DFT results

crystal & case & functional & remark & result \\
\hline
(CH3)3CNH2_ads → (CH3)3CNH_ads + H_ads on silicon-terminated tetragonal MoSi2(112) & - & harmonic transition-state theory on rev-vdW-DF2 & this method missed its lab check on barriers & base-10 logarithm of the forward reaction rate constant in s⁻¹ at 200 °C 4.3; base-10 logarithm of the forward reaction rate constant in s⁻¹ at 300 °C 5.8; base-10 logarithm of the forward reaction rate constant in s⁻¹ at 400 °C 6.9; log10 of the reverse rate constant in s⁻¹ at 300 °C, per site at unit coverages 1.2; log10 γ at 300 °C, γ = reaction probability per gas-surface collision -0.4 \\
transfer of one Cl atom from adsorbed cyclo[CH(SiCl2)CHCHCHCH] to the surface, giving cyclo[CH(SiCl)CHCHCHCH]*, on the silicon-terminated (10-12) facet of NbSi2 & - & harmonic transition-state theory on rev-vdW-DF2 & this method missed its lab check on barriers & base-10 logarithm of the forward reaction rate constant in s⁻¹ at 200 °C 11.7; base-10 logarithm of the forward reaction rate constant in s⁻¹ at 300 °C 11.9; base-10 logarithm of the forward reaction rate constant in s⁻¹ at 400 °C 12.0; log10 of the reverse rate constant in s⁻¹ at 300 °C, per site at unit coverages 8.9 \\
reaction Ru(chd)(CO)3* → Ru(chd)(CO)2* + CO* on Ru(0001) precovered with 7.5 NH per nm² & 1.59 nm² cell, chd: 1,3-cyclohexadiene & harmonic transition-state theory on optB88-vdW//rev-vdW-DF2 & the same calculation in rev-vdW-DF2 missed its lab check on clean surfaces' barriers; may be too fast, as any rise to the separated fragments isn't counted & base-10 logarithm of the forward reaction rate constant in s⁻¹ at 200 °C 12.7; base-10 logarithm of the forward reaction rate constant in s⁻¹ at 300 °C 12.7; base-10 logarithm of the forward reaction rate constant in s⁻¹ at 400 °C 12.7; log10 of the reactive uptake coefficient at 300 °C, excluding site blocking by the layer 0.0 \\
reaction NiCp(NO)* → Ni(NO)* + (Cp)* on Ni-terminated δ-Ni2Si(100) (axes b < a < c) & - & harmonic transition-state theory on rev-vdW-DF2 & this method missed its lab check on barriers & base-10 logarithm of the forward reaction rate constant in s⁻¹ at 200 °C 1.6; base-10 logarithm of the forward reaction rate constant in s⁻¹ at 300 °C 3.7; base-10 logarithm of the forward reaction rate constant in s⁻¹ at 400 °C 5.1; log10 of the reverse rate constant in s⁻¹ at 300 °C, per site at unit coverages 4.0; log10 γ at 300 °C, γ = reaction probability per gas-surface collision 0.0 \\
the reaction Ni(acac)2* → Ni(acac)* + acac* on Al/Ni-terminated NiAl(110) precovered with 1.8 acac per nm² & 1.64 nm² cell, acac: acetylacetonate & harmonic transition-state theory on RPBE//rev-vdW-DF2 & DFT didn't follow the whole path; may be too fast, as any rise to the separated fragments isn't counted; the reactant is unbound in this method, so this means little & base-10 logarithm of the forward reaction rate constant in s⁻¹ at 200 °C 3.4; base-10 logarithm of the forward reaction rate constant in s⁻¹ at 300 °C 5.0; base-10 logarithm of the forward reaction rate constant in s⁻¹ at 400 °C 6.2 \\
reaction Ir(hfac)* → Ir(CF3C(O)CC(CF3)O)* + H* on Ir(111) & hfac: hexafluoroacetylacetonate & harmonic transition-state theory on RPBE//rev-vdW-DF2 & - & base-10 logarithm of the forward reaction rate constant in s⁻¹ at 200 °C -13.3; base-10 logarithm of the forward reaction rate constant in s⁻¹ at 300 °C -8.8; base-10 logarithm of the forward reaction rate constant in s⁻¹ at 400 °C -5.6; log10 of the reverse rate constant in s⁻¹ at 300 °C, per site at unit coverages 2.8 \\
reaction MoCp(CO)2(NO)* + O* → Mo(cyclo[CCHCHCHCH])(CO)2(NO)* + OH* on Mo(111) & - & harmonic transition-state theory on RPBE//rev-vdW-DF2 & further bonds break past the saddle & log10 of the forward rate constant in site⁻¹ s⁻¹ at 200 °C and unit coverages 3.6; log10 of the forward rate constant in site⁻¹ s⁻¹ at 300 °C and unit coverages 5.2; log10 of the forward rate constant in site⁻¹ s⁻¹ at 400 °C and unit coverages 6.4; log10 of the reverse rate constant in s⁻¹ at 300 °C, per site at unit coverages 12.0 \\
the reaction HF* → F* + H* on Al/Rh-terminated RhAl(110) & - & harmonic transition-state theory on optB88-vdW//rev-vdW-DF2 & the same calculation in rev-vdW-DF2 missed its lab check on barriers & base-10 logarithm of the forward reaction rate constant in s⁻¹ at 200 °C 11.6; base-10 logarithm of the forward reaction rate constant in s⁻¹ at 300 °C 11.5; base-10 logarithm of the forward reaction rate constant in s⁻¹ at 400 °C 11.5; log10 of the reverse rate constant in s⁻¹ at 300 °C, per site at unit coverages 1.9; log10 γ at 300 °C, γ = reaction probability per gas-surface collision -0.3 \\
reaction Rh(C2H4)2(acac)* + H* → Rh(C2H4)2* + Hacac* on Rh(211) & Hacac: acetylacetone (enol), acac: acetylacetonate & harmonic transition-state theory on r²SCAN+rVV10//rev-vdW-DF2 & the same calculation in rev-vdW-DF2 missed its lab check on barriers; only an estimate, as no saddle converged; the slab's lower magnetic state isn't used & log10 of the forward rate constant in site⁻¹ s⁻¹ at 200 °C and unit coverages -0.6; log10 of the forward rate constant in site⁻¹ s⁻¹ at 300 °C and unit coverages 2.0; log10 of the forward rate constant in site⁻¹ s⁻¹ at 400 °C and unit coverages 3.9 \\
elementary step CH2C* → CHC* + H* on the Si-terminated (011) surface of MnP-type RhSi (axes b < a < c) & - & harmonic transition-state theory on RPBE//rev-vdW-DF2 & - & base-10 logarithm of the forward reaction rate constant in s⁻¹ at 200 °C 0.6; base-10 logarithm of the forward reaction rate constant in s⁻¹ at 300 °C 2.7; base-10 logarithm of the forward reaction rate constant in s⁻¹ at 400 °C 4.3; log10 of the reverse rate constant in s⁻¹ at 300 °C, per site at unit coverages 4.6 \\
conversion of adsorbed Cp to adsorbed CHCHCHCHCH on W(110) & - & harmonic transition-state theory on optB88-vdW//rev-vdW-DF2 & the same calculation in rev-vdW-DF2 missed its lab check on barriers & base-10 logarithm of the forward reaction rate constant in s⁻¹ at 200 °C 8.0; base-10 logarithm of the forward reaction rate constant in s⁻¹ at 300 °C 8.9; base-10 logarithm of the forward reaction rate constant in s⁻¹ at 400 °C 9.5; log10 k_b(300 °C) in s⁻¹, backward reaction 2.5 \\
Ir(CH2CHCH)* dissociation to Ir* + CH2CHCH* over Al/Ir-terminated IrAl(110) & - & harmonic transition-state theory on RPBE//rev-vdW-DF2 & - & base-10 logarithm of the forward reaction rate constant in s⁻¹ at 200 °C -2.0; base-10 logarithm of the forward reaction rate constant in s⁻¹ at 300 °C 0.7; base-10 logarithm of the forward reaction rate constant in s⁻¹ at 400 °C 2.6; log10 of the reverse rate constant in s⁻¹ at 300 °C, per site at unit coverages 9.1 \\
reaction Al(N(CH3)2)(MeCp)* → Al(MeCp)* + N(CH3)2* on Al/Sc-terminated Al3Sc(111) & - & harmonic transition-state theory on r²SCAN+rVV10//rev-vdW-DF2 & the same calculation in rev-vdW-DF2 missed its lab check on barriers & base-10 logarithm of the forward reaction rate constant in s⁻¹ at 200 °C 5.6; base-10 logarithm of the forward reaction rate constant in s⁻¹ at 300 °C 7.0; base-10 logarithm of the forward reaction rate constant in s⁻¹ at 400 °C 8.0; log10 of the reverse rate constant in s⁻¹ at 300 °C, per site at unit coverages 7.6 \\
reaction Al(CH3CH(CH2)CH3)3* + TiCpCl3* → Al(CH3CH(CH2)CH3)3Cl* + TiCpCl2* on Al-terminated γ-TiAl(110) & - & harmonic transition-state theory on rev-vdW-DF2 & this method missed its lab check on barriers; the program warned about an electronic state; a lower minimum lies just before the saddle; only an estimate, as no saddle converged & log10 of the forward rate constant in site⁻¹ s⁻¹ at 200 °C and unit coverages 7.8; log10 of the forward rate constant in site⁻¹ s⁻¹ at 300 °C and unit coverages 8.3; log10 of the forward rate constant in site⁻¹ s⁻¹ at 400 °C and unit coverages 8.7 \\
the reaction B2* → 2 B* on Si-terminated C54-TiSi2(111) & - & harmonic transition-state theory on optB88-vdW//rev-vdW-DF2 & the same calculation in rev-vdW-DF2 missed its lab check on barriers; the saddle has no imaginary mode on a rigid slab; the surface itself rearranges; the barrier may be too low, as DFT didn't follow the whole path & base-10 logarithm of the forward reaction rate constant in s⁻¹ at 200 °C -2.8; base-10 logarithm of the forward reaction rate constant in s⁻¹ at 300 °C 0.0; base-10 logarithm of the forward reaction rate constant in s⁻¹ at 400 °C 1.9 \\
cleavage of hydrogen from surface-bound SiH2CH3, with SiHCH3 and H both staying adsorbed, on Mo3Si(110) terminated by silicon & - & harmonic transition-state theory on optB88-vdW//rev-vdW-DF2 & the same calculation in rev-vdW-DF2 missed its lab check on barriers & base-10 logarithm of the forward reaction rate constant in s⁻¹ at 200 °C 11.5; base-10 logarithm of the forward reaction rate constant in s⁻¹ at 300 °C 11.8; base-10 logarithm of the forward reaction rate constant in s⁻¹ at 400 °C 12.0 \\
the reaction CH3CH(CH2)CH3* → CH3C(CH2)CH3* + H* on Al/Co-terminated CoAl(110) & - & harmonic transition-state theory on RPBE//rev-vdW-DF2 & - & base-10 logarithm of the forward reaction rate constant in s⁻¹ at 200 °C 8.9; base-10 logarithm of the forward reaction rate constant in s⁻¹ at 300 °C 9.4; base-10 logarithm of the forward reaction rate constant in s⁻¹ at 400 °C 9.8; log10 of the reverse rate constant in s⁻¹ at 300 °C, per site at unit coverages 6.0 \\
bond cleavage in CNH* yielding CN* + H* on ε-TaN(10-11) terminated by N atoms & - & harmonic transition-state theory on RPBE//rev-vdW-DF2 & a much lower path may exist & base-10 logarithm of the forward reaction rate constant in s⁻¹ at 200 °C 5.0; base-10 logarithm of the forward reaction rate constant in s⁻¹ at 300 °C 6.5; base-10 logarithm of the forward reaction rate constant in s⁻¹ at 400 °C 7.7; log10 of the reverse rate constant in s⁻¹ at 300 °C, per site at unit coverages -0.8 \\
reaction Ti(N(CH3)2)2(HCl)(NH)Cl* → Ti(N(CH3)2)2(NH)Cl* + HCl* on N/Ti-terminated TiN(100) & - & harmonic transition-state theory on optB88-vdW//rev-vdW-DF2 & the same calculation in rev-vdW-DF2 missed its lab check on barriers; freeing the products takes more than this barrier; only an estimate, as no saddle converged; a reactant or product has no intact minimum & base-10 logarithm of the forward reaction rate constant in s⁻¹ at 200 °C 10.5; base-10 logarithm of the forward reaction rate constant in s⁻¹ at 300 °C 10.9; base-10 logarithm of the forward reaction rate constant in s⁻¹ at 400 °C 11.2 \\
the reaction SiClI3* → SiI3* + Cl* on Si-terminated CoSi2(111) & - & harmonic transition-state theory on optB88-vdW//rev-vdW-DF2 & the same calculation in rev-vdW-DF2 missed its lab check on barriers & base-10 logarithm of the forward reaction rate constant in s⁻¹ at 200 °C 3.9; base-10 logarithm of the forward reaction rate constant in s⁻¹ at 300 °C 5.6; base-10 logarithm of the forward reaction rate constant in s⁻¹ at 400 °C 6.7; log10 of the reverse rate constant in s⁻¹ at 300 °C, per site at unit coverages -1.7; log10 γ at 300 °C, γ = reaction probability per gas-surface collision -5.1 \\
bond scission of adsorbed HCHO that gives CH2* and O* on copper (111) & - & harmonic transition-state theory on r²SCAN+rVV10//rev-vdW-DF2 & the same calculation in rev-vdW-DF2 missed its lab check on barriers & base-10 logarithm of the forward reaction rate constant in s⁻¹ at 200 °C 0.5; base-10 logarithm of the forward reaction rate constant in s⁻¹ at 300 °C 2.6; base-10 logarithm of the forward reaction rate constant in s⁻¹ at 400 °C 4.1; log10 of the reverse rate constant in s⁻¹ at 300 °C, per site at unit coverages 4.0; log10 γ at 300 °C, γ = reaction probability per gas-surface collision -9.1 \\